First-principles data

* In6YZr5 (No. 71): DFT-r2SCAN bulk modulus 91 GPa
* NpPu2Te6Tl3 (No. 12): r2SCAN+rVV10 volume 35.6 Å³ per atom
* MgVSi2O6 (C2/c): r2SCAN+U mean field temperature 323 K, Curie Weiss temperature -324 K, magnon bandwidth 56 meV, fastest magnon speed 22 km/s, slowest magnon speed 2.6 km/s
* Al4MnNi5 (No. 123): DFT-r2SCAN nearest neighbours (Ni–Al) 2.47 Å, nearest neighbours (Mn–Ni) 2.52 Å